With Stillinger-Weber (force field), we obtain for Cd6ZnS7 [No. 119] (-3% biaxial strain parallel to (110), zero out-of-plane strain) a strain energy E_s of 21.85 meV/atom and an average in-plane normal stress (+ tensile, − compressive) of -5.199 GPa. Calculations on Pt5AgCu3Al3 [No. 10] ((100) biaxial strain, ε = -2%) with MACE-MPA-0 (machine-learned potential) yield a strain energy E_s of 10.37 meV/atom and an average in-plane normal stress (+ tensile, − compressive) of -5.882 GPa. Calculations on macedonite (lead titanium oxide) (+1.6% biaxial strain parallel to (001), zero out-of-plane strain) with PBEsol yield a strain energy E_s of 6.184 meV/atom and an average in-plane normal stress (+ tensile, − compressive) of 5.137 GPa. With PET-OMat-S (machine-learned potential), we obtain for PtPd2NiGe4 [No. 6] (+1% biaxial strain parallel to (001), zero out-of-plane strain) a strain energy E_s of 2.813 meV/atom and an average in-plane normal stress (+ tensile, − compressive) of 2.745 GPa. With MACE-MPA-0 (machine-learned potential), we obtain for lautite (CuAsS) ((001) biaxial strain, ε = +1.5%) a strain energy E_s of 1.656 meV/atom and an average in-plane normal stress (+ tensile, − compressive) of 0.873 GPa. Calculations on filled skutterudite LaRu4P12 ((001) biaxial strain, ε = -0.5%) with PBEsol yield a strain energy E_s of 0.898 meV/atom and an average in-plane normal stress (+ tensile, − compressive) of -1.766 GPa. With MACE-MPA-0 (machine-learned potential), we obtain for MgZn3O4 [P-4m2] (+1.5% uniaxial strain along [110]) a strain energy E_s of 0.574 meV/atom and a σ_uniaxial (tensile > 0) of 1.009 GPa. Calculations on SnPtS4 [No. 74] (+4.5% shear, axes [100] and [010]) with PET-OMAD-S (machine-learned potential) yield a strain energy E_s of 2.749 meV/atom and a shearing stress (τ) of 0.866 GPa. With PBEsol, we obtain for Ag5PS4Cl2 [Amm2] (+1.12% shear strain between [001] and [100]) a strain energy E_s of 0.105 meV/atom and a shearing stress (τ) of 0.152 GPa. Calculations on CuAu-ordered In0.5Ga0.5Sb (+5.4% shear, axes [100] and [001]) with r2SCAN yield a strain energy E_s of 9.482 meV/atom and a shearing stress (τ) of 1.810 GPa. Calculations on YSc [No. 187] (uniaxial strain ∥ [0001]: +1.5%, transverse dimensions constant) with PET-MAD-S 1.6 (machine-learned potential) yield a strain energy E_s of 1.708 meV/atom and a σ_uniaxial (tensile > 0) of 1.221 GPa. Calculations on ordered Sn0.5Ge0.5O2 [No. 65] (+1.5% shear, axes [010] and [001]) with PBE yield a strain energy E_s of 0.549 meV/atom and a shearing stress (τ) of 1.050 GPa. Calculations on ordered Ge0.2Si0.8C [No. 160] ((0001) biaxial strain, ε = -1.5%) with PET-OMat-S (machine-learned potential) yield a strain energy E_s of 8.455 meV/atom and an average in-plane normal stress (+ tensile, − compressive) of -8.651 GPa. Calculations on ordered Hf0.25Ti0.75Si [No. 6] ((001) biaxial strain, ε = +1%) with MACE-MPA-0 (machine-learned potential) yield a strain energy E_s of 2.337 meV/atom and an average in-plane normal stress (+ tensile, − compressive) of 2.425 GPa. Calculations on Co4NiSi10 [No. 71] (+3.6% shear, axes [100] and [001]) with PET-OMat-S (machine-learned potential) yield a strain energy E_s of 2.459 meV/atom and a shearing stress (τ) of 1.688 GPa. With PET-MAD-S 1.6 (machine-learned potential), we obtain for ordered Sn0.5Ge0.25Si0.25 [No. 160] (uniaxial strain ε = +1.2% along [11-20]) a strain energy E_s of 0.610 meV/atom and a σ_uniaxial (tensile > 0) of 0.629 GPa. Calculations on Ag3CuI4 [No. 215] ((110) biaxial strain, ε = +1.6%) with HSE03 (remark: doubtful: it includes the strain energy of another functional's geometry) yield a strain energy E_s of 1.675 meV/atom. Calculations on HfZrO4 [P-4m2] (-3% uniaxial strain along [001]) with PW91 yield a strain energy E_s of 9.782 meV/atom and a σ_uniaxial (tensile > 0) of -9.499 GPa. Calculations on InGa3N4 [P3m1] (-0.5% biaxial strain in the (0001) plane) with PET-OMAD-S (machine-learned potential) yield a strain energy E_s of 0.689 meV/atom and an average in-plane normal stress (+ tensile, − compressive) of -1.763 GPa. With EAM (force field), we obtain for Co5Pd [R32] (-3% uniaxial strain along [1-100]) a strain energy E_s of 5.665 meV/atom and a σ_uniaxial (tensile > 0) of -5.500 GPa. Calculations on WS2 [P63/mmc] (+4.5% biaxial strain in the (0001) plane, other dimensions held) with GFN1-xTB (tight binding) yield a strain energy E_s of 48.33 meV/atom and an average in-plane normal stress (+ tensile, − compressive) of 9.249 GPa. Calculations on silver niobium oxide [No. 63] (uniaxial strain ∥ [001]: +1%, transverse dimensions constant) with PBEsol yield a strain energy E_s of 1.135 meV/atom and a σ_uniaxial (tensile > 0) of 3.619 GPa. Calculations on InGaTeSe [Ima2] (-1% uniaxial strain along [100]) with MACE-MPA-0 (machine-learned potential) yield a strain energy E_s of 0.491 meV/atom and a σ_uniaxial (tensile > 0) of -0.534 GPa. Calculations on β-zinc pyrovanadate [No. 12] ((010) biaxial strain, ε = +2%) with SevenNet-l3i5 (machine-learned potential) yield a strain energy E_s of 3.856 meV/atom and an average in-plane normal stress (+ tensile, − compressive) of 2.435 GPa. Calculations on MnCo6Pt [P4/mmm] (+1.5% biaxial strain in the (100) plane, other dimensions held) with MACE-MPA-0 (machine-learned potential) yield a strain energy E_s of 5.622 meV/atom and an average in-plane normal stress (+ tensile, − compressive) of 4.945 GPa. With PBEsol, we obtain for Zn2GeHfO6 [R3] (-0.8% biaxial strain in the (0001) plane) a strain energy E_s of 1.931 meV/atom and an average in-plane normal stress (+ tensile, − compressive) of -3.249 GPa. With optB88-vdW, we obtain for MoSeTe [No. 187] (uniaxial strain ε = +0.75% along [1-100]) a strain energy E_s of 0.493 meV/atom and a σ_uniaxial (tensile > 0) of 0.922 GPa. Calculations on L1₁-ordered PtCu (uniaxial strain ε = -1% along [0001]) with MEAM (force field) yield a strain energy E_s of 0.579 meV/atom and a σ_uniaxial (tensile > 0) of -1.345 GPa. Calculations on MgZnSiGeO6 [R3] (-1.5% biaxial strain in the (0001) plane) with rigid-ion Morse (force field) yield a strain energy E_s of 7.035 meV/atom and an average in-plane normal stress (+ tensile, − compressive) of -8.052 GPa. With PBE, we obtain for a 2D sheet of WSSe (in-plane ε_xx = ε_yy = -0.75%) a strain energy E_s of 1.813 meV/atom and an average in-plane stress (tensile positive) of -1.235 N/m. Calculations on Ba2ZrRuO6 [No. 225] ((001) biaxial strain, ε = -1%) with SevenNet-0 (machine-learned potential) yield a strain energy E_s of 2.534 meV/atom and an average in-plane normal stress (+ tensile, − compressive) of -2.893 GPa. Calculations on CoAl [R-3m] (+1% biaxial strain in the (0001) plane) with PET-OMat-S (machine-learned potential) yield a strain energy E_s of 2.124 meV/atom and an average in-plane normal stress (+ tensile, − compressive) of 2.616 GPa.